Relaxed structures from a DFT study of SiI2OCH(CH3)2 adsorbed on Si/Ti-terminated Ti5Si3(0001)

They can include metastable forms and reference structures, such as a clean host or a free molecule. Learned potentials proposed many of the starting structures, and made any amorphous part.

A slab (C3H7I2OSi37Ti54, net moment 1.9 μB), relaxed in rev-vdW-DF2 with the first 48 atoms held:
104
Lattice="12.894 0 0 -6.447 11.1665 0 0 0 25" pbc="T T F"
Si 6.447 0.807 6
Si 2.525 1.458 6
Si 10.369 1.458 6
Ti 0 1.858 6
Ti 4.838 2.793 6
Ti 8.056 2.793 6
Si 0 4.529 6
Si 3.922 5.18 6
Si 8.972 5.18 6
Ti 6.447 5.58 6
Ti -1.609 6.515 6
Ti 1.609 6.515 6
Si 6.447 8.251 6
Si -2.525 8.902 6
Si 2.525 8.902 6
Ti 0 9.303 6
Ti -4.838 10.237 6
Ti 4.838 10.237 6
Ti 4.298 0 7.276
Ti 8.596 0 7.276
Ti -2.149 3.722 7.276
Ti 2.149 3.722 7.276
Ti -4.298 7.444 7.276
Ti 4.298 7.444 7.276
Ti 1.609 0.929 8.552
Ti 11.285 0.929 8.552
Ti 6.447 1.864 8.552
Si 3.922 2.264 8.552
Si 8.972 2.264 8.552
Si 0 2.915 8.552
Ti 4.838 4.651 8.552
Ti 8.056 4.651 8.552
Ti 0 5.586 8.552
Si -2.525 5.987 8.552
Si 2.525 5.987 8.552
Si 6.447 6.637 8.552
Ti -1.609 8.373 8.552
Ti 1.609 8.373 8.552
Ti 6.447 9.308 8.552
Si -3.922 9.709 8.552
Si 3.922 9.709 8.552
Si 0 10.36 8.552
Ti 4.298 0 9.829
Ti 8.596 0 9.829
Ti -2.149 3.722 9.829
Ti 2.149 3.722 9.829
Ti -4.298 7.444 9.829
Ti 4.298 7.444 9.829
Ti 8.016 2.815 11.048
Ti 0.007 9.252 11.031
Ti 4.882 10.265 11.015
Si 2.55 1.481 11.089
Ti -0.001 1.825 11.086
Ti 4.87 2.804 11.091
Si 0.004 4.494 11.092
Si 3.897 5.186 11.079
Si 8.999 5.199 11.086
Ti 6.448 5.556 11.074
Ti -1.588 6.525 11.071
Ti 1.583 6.532 11.099
Si 6.451 8.218 11.089
Si -2.555 8.916 11.083
Ti -4.857 10.251 11.073
Si 6.444 0.758 11.162
Si 10.335 1.486 11.154
Si 2.573 8.923 11.18
Ti 4.253 0.012 12.52
Ti 8.597 0.013 12.531
Ti -2.132 3.748 12.531
Ti 2.156 3.731 12.543
Ti -4.298 7.443 12.536
Ti 4.312 7.38 12.523
Ti -1.589 8.33 13.436
Si 4.005 9.684 13.423
Ti 1.608 0.919 13.468
Si 8.94 2.338 13.533
Ti 4.853 4.652 13.461
Ti 8.032 4.664 13.454
Ti -0.01 5.599 13.466
Ti 6.476 9.336 13.452
Si -0.053 10.295 13.472
Ti 11.242 0.951 13.667
Ti 6.438 1.798 13.673
Si 3.946 2.288 13.677
Si 0.007 2.889 13.658
Si -2.51 5.998 13.679
Si 2.484 6.001 13.703
Si 6.453 6.622 13.68
Ti 1.664 8.402 13.706
Si -3.93 9.712 13.671
Si 2.163 10.95 14.936
O 1.97 9.377 15.633
I 10.829 0.664 16.445
I 6.835 1.218 16.459
H 2.97 7.089 16.634
H 0.4 7.443 16.656
H 4.034 8.464 17.046
C 1.919 8.935 17.037
H -0.246 9.055 17.089
C 3.073 7.98 17.272
C 0.553 8.328 17.295
H 2.05 9.85 17.638
H 3.08 7.658 18.324
H 0.477 8.012 18.346

A slab (C3H7I2OSi37Ti54, net moment 1.9 μB), relaxed in rev-vdW-DF2 with the first 48 atoms held:
104
Lattice="12.894 0 0 -6.447 11.1665 0 0 0 25" pbc="T T F"
Si 6.447 0.807 6
Si 2.525 1.458 6
Si 10.369 1.458 6
Ti 0 1.858 6
Ti 4.838 2.793 6
Ti 8.056 2.793 6
Si 0 4.529 6
Si 3.922 5.18 6
Si 8.972 5.18 6
Ti 6.447 5.58 6
Ti -1.609 6.515 6
Ti 1.609 6.515 6
Si 6.447 8.251 6
Si -2.525 8.902 6
Si 2.525 8.902 6
Ti 0 9.303 6
Ti -4.838 10.237 6
Ti 4.838 10.237 6
Ti 4.298 0 7.276
Ti 8.596 0 7.276
Ti -2.149 3.722 7.276
Ti 2.149 3.722 7.276
Ti -4.298 7.444 7.276
Ti 4.298 7.444 7.276
Ti 1.609 0.929 8.552
Ti 11.285 0.929 8.552
Ti 6.447 1.864 8.552
Si 3.922 2.264 8.552
Si 8.972 2.264 8.552
Si 0 2.915 8.552
Ti 4.838 4.651 8.552
Ti 8.056 4.651 8.552
Ti 0 5.586 8.552
Si -2.525 5.987 8.552
Si 2.525 5.987 8.552
Si 6.447 6.637 8.552
Ti -1.609 8.373 8.552
Ti 1.609 8.373 8.552
Ti 6.447 9.308 8.552
Si -3.922 9.709 8.552
Si 3.922 9.709 8.552
Si 0 10.36 8.552
Ti 4.298 0 9.829
Ti 8.596 0 9.829
Ti -2.149 3.722 9.829
Ti 2.149 3.722 9.829
Ti -4.298 7.444 9.829
Ti 4.298 7.444 9.829
Ti -1.578 6.535 11.042
Ti -0.001 9.265 11.042
Si 6.447 0.756 11.12
Si 2.549 1.471 11.075
Si 10.348 1.47 11.073
Ti 0.001 1.819 11.066
Ti 4.866 2.806 11.089
Ti 8.03 2.808 11.093
Si 0.001 4.496 11.13
Si 3.885 5.201 11.115
Si 9.016 5.206 11.119
Ti 6.45 5.55 11.089
Ti 1.585 6.529 11.051
Si 6.447 8.224 11.074
Si -2.557 8.92 11.13
Si 2.554 8.918 11.13
Ti -4.873 10.258 11.069
Ti 4.872 10.256 11.066
Ti 4.268 0.015 12.537
Ti 8.63 0.023 12.527
Ti 2.152 3.688 12.534
Ti 10.743 3.681 12.527
Ti 4.329 7.459 12.534
Ti 8.568 7.463 12.537
Ti 1.624 0.95 13.457
Ti 11.271 0.937 13.457
Ti 6.447 1.86 13.481
Ti 4.851 4.644 13.472
Ti 8.059 4.653 13.48
Si -2.517 5.982 13.549
Ti 6.436 9.286 13.456
Si 0.007 10.356 13.55
Ti 0.013 5.554 13.577
Si 2.537 5.98 13.584
Ti -1.685 8.416 13.611
Ti 1.643 8.378 13.578
Si 3.959 2.285 13.71
Si 8.935 2.286 13.716
Si -0.001 2.86 13.656
Si 6.448 6.595 13.71
Si -3.99 9.748 13.656
Si 3.969 9.737 13.656
Si -0.025 7.459 15.346
O -1.441 8.278 15.776
H -4.071 8.241 16.353
H -2.792 10.52 16.389
I -0.147 5.196 16.557
I 1.872 8.696 16.559
H -3.269 6.802 17.043
C -3.398 7.889 17.15
C -2.062 8.602 17.07
H -1.156 10.57 17.103
C -2.152 10.111 17.185
H -1.37 8.202 17.832
H -3.87 8.093 18.122
H -2.585 10.385 18.158

A slab (C3H7I2OSi37Ti54, net moment 2.5 μB), relaxed in rev-vdW-DF2 with the first 48 atoms held:
104
Lattice="12.894 0 0 -6.447 11.1665 0 0 0 25" pbc="T T F"
Si 6.447 0.807 6
Si 2.525 1.458 6
Si 10.369 1.458 6
Ti 0 1.858 6
Ti 4.838 2.793 6
Ti 8.056 2.793 6
Si 0 4.529 6
Si 3.922 5.18 6
Si 8.972 5.18 6
Ti 6.447 5.58 6
Ti -1.609 6.515 6
Ti 1.609 6.515 6
Si 6.447 8.251 6
Si -2.525 8.902 6
Si 2.525 8.902 6
Ti 0 9.303 6
Ti -4.838 10.237 6
Ti 4.838 10.237 6
Ti 4.298 0 7.276
Ti 8.596 0 7.276
Ti -2.149 3.722 7.276
Ti 2.149 3.722 7.276
Ti -4.298 7.444 7.276
Ti 4.298 7.444 7.276
Ti 1.609 0.929 8.552
Ti 11.285 0.929 8.552
Ti 6.447 1.864 8.552
Si 3.922 2.264 8.552
Si 8.972 2.264 8.552
Si 0 2.915 8.552
Ti 4.838 4.651 8.552
Ti 8.056 4.651 8.552
Ti 0 5.586 8.552
Si -2.525 5.987 8.552
Si 2.525 5.987 8.552
Si 6.447 6.637 8.552
Ti -1.609 8.373 8.552
Ti 1.609 8.373 8.552
Ti 6.447 9.308 8.552
Si -3.922 9.709 8.552
Si 3.922 9.709 8.552
Si 0 10.36 8.552
Ti 4.298 0 9.829
Ti 8.596 0 9.829
Ti -2.149 3.722 9.829
Ti 2.149 3.722 9.829
Ti -4.298 7.444 9.829
Ti 4.298 7.444 9.829
Ti -4.87 10.255 11.039
Ti 4.871 10.256 11.039
Si 6.447 0.785 11.071
Si 2.553 1.475 11.134
Si 10.34 1.476 11.134
Ti -0.001 1.831 11.053
Ti 4.87 2.815 11.065
Ti 8.023 2.815 11.066
Si 0 4.487 11.114
Si 3.897 5.195 11.077
Si 8.996 5.194 11.077
Ti 6.446 5.543 11.076
Ti -1.584 6.534 11.088
Ti 1.584 6.534 11.086
Si 6.447 8.217 11.118
Si -2.57 8.928 11.121
Si 2.569 8.928 11.119
Ti 0 9.273 11.094
Ti 4.338 0.02 12.527
Ti 8.556 0.02 12.528
Ti 2.173 3.739 12.534
Ti 10.72 3.74 12.535
Ti 4.307 7.413 12.534
Ti 8.588 7.41 12.539
Ti 6.446 1.853 13.455
Ti 4.812 4.654 13.458
Ti 8.082 4.656 13.461
Ti 0.001 5.602 13.472
Ti -1.611 8.376 13.481
Ti 1.606 8.373 13.475
Si -3.917 9.717 13.546
Si 3.919 9.719 13.543
Ti 1.623 0.948 13.587
Ti 11.265 0.953 13.586
Si 0 2.925 13.591
Ti 6.447 9.239 13.585
Si 3.968 2.291 13.654
Si 8.925 2.291 13.656
Si -2.489 6.009 13.705
Si 2.491 6.009 13.702
Si 6.446 6.562 13.676
Si 0 10.319 13.719
Si 6.445 11.093 15.371
O 6.474 9.443 15.753
H 4.371 7.832 16.064
I 2.021 1.03 16.531
H 6.807 7.606 16.547
I 10.89 1.02 16.559
C 6.263 8.509 16.876
C 4.786 8.194 17.016
H 4.219 9.079 17.339
H 4.657 7.402 17.77
H -4.929 9.275 17.986
C 6.897 9.064 18.135
H 6.392 9.985 18.463
H 6.801 8.32 18.939

A slab (C3H7I2OSi37Ti54, net moment 2.4 μB), relaxed in rev-vdW-DF2 with the first 48 atoms held:
104
Lattice="12.894 0 0 -6.447 11.1665 0 0 0 25" pbc="T T F"
Si 6.447 0.807 6
Si 2.525 1.458 6
Si 10.369 1.458 6
Ti 0 1.858 6
Ti 4.838 2.793 6
Ti 8.056 2.793 6
Si 0 4.529 6
Si 3.922 5.18 6
Si 8.972 5.18 6
Ti 6.447 5.58 6
Ti -1.609 6.515 6
Ti 1.609 6.515 6
Si 6.447 8.251 6
Si -2.525 8.902 6
Si 2.525 8.902 6
Ti 0 9.303 6
Ti -4.838 10.237 6
Ti 4.838 10.237 6
Ti 4.298 0 7.276
Ti 8.596 0 7.276
Ti -2.149 3.722 7.276
Ti 2.149 3.722 7.276
Ti -4.298 7.444 7.276
Ti 4.298 7.444 7.276
Ti 1.609 0.929 8.552
Ti 11.285 0.929 8.552
Ti 6.447 1.864 8.552
Si 3.922 2.264 8.552
Si 8.972 2.264 8.552
Si 0 2.915 8.552
Ti 4.838 4.651 8.552
Ti 8.056 4.651 8.552
Ti 0 5.586 8.552
Si -2.525 5.987 8.552
Si 2.525 5.987 8.552
Si 6.447 6.637 8.552
Ti -1.609 8.373 8.552
Ti 1.609 8.373 8.552
Ti 6.447 9.308 8.552
Si -3.922 9.709 8.552
Si 3.922 9.709 8.552
Si 0 10.36 8.552
Ti 4.298 0 9.829
Ti 8.596 0 9.829
Ti -2.149 3.722 9.829
Ti 2.149 3.722 9.829
Ti -4.298 7.444 9.829
Ti 4.298 7.444 9.829
Ti 1.588 6.533 11.039
Ti -1.583 6.553 11.05
Ti -4.883 10.271 11.034
Si 6.442 0.757 11.105
Si 2.543 1.474 11.098
Si 10.338 1.473 11.109
Ti -0.006 1.828 11.062
Ti 4.861 2.809 11.079
Ti 8.019 2.796 11.069
Si 0.002 4.497 11.136
Si 3.887 5.207 11.116
Ti 6.451 5.566 11.11
Si 6.446 8.243 11.074
Si 2.563 8.921 11.131
Ti -0.002 9.259 11.057
Ti 4.867 10.262 11.055
Si 9.008 5.19 11.154
Si -2.57 8.941 11.164
Ti 8.597 0.016 12.526
Ti 4.285 0.053 12.533
Ti 2.176 3.689 12.532
Ti 10.741 3.685 12.525
Ti 8.55 7.434 12.468
Ti 4.35 7.458 12.533
Ti 1.627 0.948 13.529
Ti 11.273 0.942 13.527
Ti 6.453 1.895 13.465
Ti 4.871 4.634 13.471
Ti 0.027 5.606 13.526
Si -2.484 5.981 13.477
Si 2.567 5.977 13.539
Ti 1.606 8.372 13.516
Ti 6.436 9.335 13.496
Si -3.913 9.709 13.511
Si 0.006 2.951 13.589
Ti -1.648 8.4 13.601
Si 3.894 9.707 13.583
Si -0.01 10.381 13.566
Si 3.955 2.289 13.717
Si 8.958 2.251 13.671
Ti 8.078 4.624 13.654
Si 6.423 6.626 13.714
Si 8.613 6.935 15.126
O 8.422 5.12 15.532
I 0.009 0.006 15.696
I 0.046 7.448 15.723
H -2.099 4.213 16.343
H 8.458 3.42 16.644
C 8.699 4.482 16.82
C 10.173 4.622 17.153
H -2.453 5.68 17.305
H 6.718 4.957 17.557
C 7.767 5.059 17.87
H 7.981 6.125 18.041
H 10.398 4.073 18.079
H 7.902 4.522 18.82

A slab (C3H7I2OSi37Ti54, net moment 2.6 μB), relaxed in rev-vdW-DF2 with the first 48 atoms held:
104
Lattice="12.894 0 0 -6.447 11.1665 0 0 0 25" pbc="T T F"
Si 6.447 0.807 6
Si 2.525 1.458 6
Si 10.369 1.458 6
Ti 0 1.858 6
Ti 4.838 2.793 6
Ti 8.056 2.793 6
Si 0 4.529 6
Si 3.922 5.18 6
Si 8.972 5.18 6
Ti 6.447 5.58 6
Ti -1.609 6.515 6
Ti 1.609 6.515 6
Si 6.447 8.251 6
Si -2.525 8.902 6
Si 2.525 8.902 6
Ti 0 9.303 6
Ti -4.838 10.237 6
Ti 4.838 10.237 6
Ti 4.298 0 7.276
Ti 8.596 0 7.276
Ti -2.149 3.722 7.276
Ti 2.149 3.722 7.276
Ti -4.298 7.444 7.276
Ti 4.298 7.444 7.276
Ti 1.609 0.929 8.552
Ti 11.285 0.929 8.552
Ti 6.447 1.864 8.552
Si 3.922 2.264 8.552
Si 8.972 2.264 8.552
Si 0 2.915 8.552
Ti 4.838 4.651 8.552
Ti 8.056 4.651 8.552
Ti 0 5.586 8.552
Si -2.525 5.987 8.552
Si 2.525 5.987 8.552
Si 6.447 6.637 8.552
Ti -1.609 8.373 8.552
Ti 1.609 8.373 8.552
Ti 6.447 9.308 8.552
Si -3.922 9.709 8.552
Si 3.922 9.709 8.552
Si 0 10.36 8.552
Ti 4.298 0 9.829
Ti 8.596 0 9.829
Ti -2.149 3.722 9.829
Ti 2.149 3.722 9.829
Ti -4.298 7.444 9.829
Ti 4.298 7.444 9.829
Ti 0.019 1.816 11.05
Ti 4.889 2.817 11.035
Ti 4.863 10.247 11.041
Si 6.452 0.784 11.098
Si 10.339 1.471 11.136
Ti 8.034 2.813 11.06
Si 3.913 5.187 11.078
Si 9.001 5.199 11.11
Ti 6.453 5.542 11.056
Ti -1.585 6.547 11.067
Ti 1.592 6.519 11.106
Si 6.444 8.209 11.13
Si -2.566 8.931 11.105
Si 2.564 8.919 11.114
Ti 0.001 9.276 11.077
Ti -4.875 10.259 11.057
Si 2.58 1.476 11.162
Si -0.011 4.493 11.161
Ti 10.716 3.739 12.524
Ti 2.16 3.763 12.464
Ti -4.288 7.437 12.525
Ti 4.284 7.397 12.533
Ti -2.097 11.151 12.533
Ti 2.107 11.158 12.533
Ti 11.285 0.895 13.528
Ti 6.453 1.84 13.529
Si 3.917 2.256 13.511
Si -0.026 2.879 13.479
Ti 4.857 4.651 13.504
Ti 8.068 4.651 13.523
Ti -1.581 8.348 13.462
Ti 1.569 8.348 13.466
Ti 6.447 9.311 13.516
Si 3.891 9.677 13.542
Ti 1.651 0.947 13.601
Si 8.998 2.24 13.589
Si 6.458 6.662 13.584
Si -3.898 9.705 13.568
Ti -0.04 5.566 13.686
Si -2.532 6.001 13.654
Si 2.524 6.012 13.698
Si 0.003 10.32 13.715
Si 1.734 3.929 15.109
O 0.271 5.008 15.562
I 6.448 3.711 15.696
I 6.426 11.124 15.725
H -2.189 4.202 16.333
H -1.606 6.719 16.575
H -0.98 2.986 16.826
C -0.28 5.04 16.918
C -1.371 3.992 17.04
H 0.052 7.18 17.066
C -0.756 6.449 17.221
H 0.566 4.783 17.579
H -1.777 3.994 18.063
H -1.084 6.509 18.27
